Computed values

HSE06 on r²SCAN geometries gives a Ga atom (with a share of the trapped electrons; neighbours O at 1.90, 1.93 and 1.97 Å; nearest metal Ga at 2.50 Å; 1.87 Å from the defect) at an O vacancy holding one H (charge -1; as H on metal; the missing O was bonded to 3 Ga; nearest metals Ga at 1.7 Å, Ga at 1.9 Å, Ga at 2.1 Å, Ga at 3.1 Å and Ga at 3.3 Å) in amorphous Ga2O3 (remark: such values missed their lab check; a learned potential made the glass; metals trap two of the electrons; includes a lasting rearrangement of the glass) a gallium-71 quadrupolar coupling C_Q of -28.0 MHz and an EFG asymmetry parameter η of 0.42.